compound, symmetry, case, method, remark, substitution energy E_sub [eV]
Pt4GaSi (platinum gallium silicide), "P4/mmm, no. 123", "Zn-on-Ga substitution, 1 out of 4", r²SCAN, -, 0.6
AgAlS2 (silver aluminum sulfide), "P3m1, no. 156", "Pb-on-Al substitution, 1 out of 9", PBEsol, -, 3.0
Ga3Se2S, "P3m1, no. 156", "Te-on-Se substitution (site 4 of 4), 1 out of 12", HSE06+D3(BJ), doubtful: it includes the strain energy of another functional's geometry, 0.8
Hf2Ti2Al3, Cmmm, "Na substituting for Hf, 1 in 8", r²SCAN, -, 3.1
Ti2GaN, P63/mmc, "Hf substituting for Ti, 1 in 16", LDA, doubtful: it includes the strain energy of another functional's geometry, 0.4
InCr4CoSe8 (indium chromium cobalt selenide), "I-4m2, no. 119", "As-on-Se substitution (next to 3 Cr and 1 In), 1 out of 16", r²SCAN, doubtful: it includes the strain energy of another functional's geometry, 1.1
beta-SeO2, Pmc21, "Cu substituting for Se (site 1 of 2), 1 in 16", PET-OMat-S+D3(BJ) (machine-learned potential), doubtful: the cell's symmetry or starting geometry may have kept it from a lower structure, 3.3
CdI2-type TiTe2, -, "Zr-on-Ti substitution, 1 out of 9", PET-MAD-S 1.6 (machine-learned potential), doubtful: it includes the strain energy of another functional's geometry, -0.6
Ba3Fe2AlO9 (barium iron aluminum oxide), "P-3m1, no. 164", "Sr-on-Ba substitution (site 2 of 2), 1 out of 9", PBEsol, "doubtful: the cells may differ in a second way, such as a distortion that only some of them made, so their differences needn't come from the stated change", -0.4
Sr2Pt4Ga3Sn intermetallic, "P-4m2, no. 115", "Ge-on-Sn substitution, 1 out of 4", HSE06, -, 0.0
ScInTe3 (scandium indium telluride), "Cc, no. 9", "Lu-on-Sc substitution, 1 out of 6", r²SCAN, doubtful: it includes the strain energy of another functional's geometry, -0.3
ZrCo2BSi, "I4mm, no. 107", "Zn-on-Co substitution, 1 out of 10", PBEsol, -, 1.5
KZnSb, P-6m2, "Li substituting for Zn, 1 in 8", MACE-MPA-0 (machine-learned potential), -, -0.2
CuHfNS, R-3m, "O substituting for S, 1 in 8", r2SCAN+rVV10, -, -0.8
SrYF5, C2/c, "Cl substituting for F (2-fold site), 1 in 20", PBEsol, -, 2.8
Cu4O3, I41/amd, "Cl substituting for O (site 1 of 2), 1 in 12", r2SCAN+D3(BJ)-ATM, -, 2.6
V2AlC MAX phase, P63/mmc, "Ta substituting for V, 1 in 16", r²SCAN, -, 0.3
Pd3PtGe2, C2/c, "Bi substituting for Ge, 1 in 8", OFR2, doubtful: it includes the strain energy of another functional's geometry, 1.1
LuCo2Ge2 (lutetium cobalt germanide), "I4/mmm, no. 139", "In-on-Ge substitution, 1 out of 10", r²SCAN, -, 1.7
beta-WSi2, -, "Au-on-W substitution, 1 out of 9", r²SCAN, -, 4.4
La2Ni4GeP3, "Cmm2, no. 35", "Se-on-P substitution (site 3 of 3), 1 out of 9", PBEsol, -, 0.5
Ta2Si, I4/mcm, "Ir substituting for Si, 1 in 8", MACE-MPA-0 (machine-learned potential), -, 0.4
BiSb5S2Te7, "P1, no. 1", "Ge-on-Sb substitution (site 2 of 5), 1 out of 10", HSE06+D3(BJ), doubtful: it includes the strain energy of another functional's geometry, 0.3
NbAu2 intermetallic, "P6/mmm, no. 191", "Fe-on-Au substitution, 1 out of 18", HSE06, -, 0.6
NiAs-type SnCu, -, "Sb-on-Sn substitution, 1 out of 16", PBEsol, -, 0.2
Ca6MoO8 (calcium molybdenum oxide), "I4/mmm, no. 139", "Cu-on-Ca substitution, 1 out of 12", WC, doubtful: it includes the strain energy of another functional's geometry, 4.9
Ti5MnIr6 intermetallic, "Immm, no. 71", "Pd-on-Ir substitution (13-fold site), 1 out of 12", r2SCAN+rVV10, -, 0.8
LuSi2NbO8, I-4, "Sb substituting for Si (site 2 of 2), 1 in 8", r²SCAN, -, 6.7
ZrMoSe3Te, "P3m1, no. 156", "Sb-on-Se substitution (site 2 of 3), 1 out of 12", LDA, doubtful: it includes the strain energy of another functional's geometry, 1.6
Hf2ZrSe2Te4, "P3m1, no. 156", "Sb-on-Se substitution (next to 3 Zr), 1 out of 8", HSE06+D3(BJ), doubtful: it includes the strain energy of another functional's geometry, 2.3
Ti2SnN, P63/mmc, "Pb substituting for Sn, 1 in 8", HSE06, -, 0.6
V2GaC (vanadium gallium carbide), "P63/mmc, no. 194", "Ni-on-Ga substitution, 1 out of 8", r²SCAN, -, 0.9